With r2SCAN on HSE06 geometries, we obtain for a defect pair of a substitutional Sn impurity at the Hf site and a substitutional W impurity at the Hf site in monoclinic HfO<sub>2</sub> (charge +1, spin 1/2, about C1 symmetry, nucleus: Hf with 7 O at 2.03 to 2.23 Å, 3.43 Å from the atom with the most spin) a net spin within the atom's Voronoi cell of 0.007 electrons.
Calculations on Sc on Zr's site in monoclinic ZrO2 (P21/c) (charge +1, spin 1, about C1 symmetry, nucleus: Sc with 7 O at 2.10 to 2.22 Å, part of the defect, 2.16 Å from the atom with the most spin) with HSE06 (remark: a lower, rearranged state exists) yield a net spin within the atom's Voronoi cell of -0.015 electrons, a site-projected net spin of s character (PAW sphere) of -0.002 electrons, an atomic p spin population ρ<sub>p</sub> (PAW sphere) of -0.003 electrons and an atomic d spin population ρ<sub>d</sub> (PAW sphere) of -0.016 electrons.
With PBEsol on HSE06 geometries, we obtain for a substitutional Rh impurity at the Hf site in hafnium zirconium oxide HfZrO<sub>4</sub> (No. 7) (polar orthorhombic phase, Hf and Zr in alternate (001) planes, charge +1, spin 1, about C1 symmetry, nucleus: Hf with 7 O at 2.02 to 2.40 Å, 3.43 Å from the atom with the most spin) a net spin within the atom's Voronoi cell of 0.002 electrons.
Calculations on a substitutional Hg impurity at the Si site in 4H-SiC (4H polytype, charge 0, spin 1, on the hexagonal site of Si, about Cs symmetry, nucleus: C with 4 Si at 1.88 to 1.90 Å, 5.49 Å from the atom with the most spin, mean of 2 alike) with r2SCAN on HSE06 geometries yield a net spin within the atom's Voronoi cell of 0.072 electrons.
Calculations on a defect pair of substitutional Se and substitutional Zn in diamond cubic Si (charge +1, spin 1/2, about Cs symmetry, nucleus: Si with 4 Si at 2.35 to 2.37 Å, 2.35 Å from the atom with the most spin, mean of 2 alike) with r2SCAN on HSE06 geometries (remark: probably depends on the cell's size) yield a net spin within the atom's Voronoi cell of 0.031 electrons.